First-principles data

## thulium nickel borocarbide (I4/mmm, no. 139)
PET-OMat-S (machine-learned potential) results
atomic volume: 10.7 Å3/atom

## alpha-CdSO4 (Pmn21), -4.5% uniaxial strain along [001]
PBE0@PBE results
calculated VBM–CBM gap: 5.66 eV